Calculated properties

According to DD-PBE0 on HSE06 geometries, Ir$_{\mathrm{i}}$ in alpha-GaN (charge +2, spin 1/2, about Cs symmetry, nucleus: Ga with 4 N at 1.95 to 1.97 Å, 3.64 Å from the atom with the most spin) (remark: this charge is never the stable one; the isotropic part lacks core polarization) has an isotropic ⁶⁹Ga hyperfine coupling a of 8.00 MHz and an axial ⁶⁹Ga hyperfine coupling b (A∥ = a + 2b) of 0.45 MHz.